Calculated properties

With PET-OMat-S (machine-learned potential), we obtain for AgIn (10-10) [No. 191] (18.1 Å thick) a surface energy of 0.41 J/m².
With DFT-PBEsol, we obtain for Cs2Pt2NiSe4 (110) [No. 69] (8.5 Å thick) a surface energy of 0.80 J/m².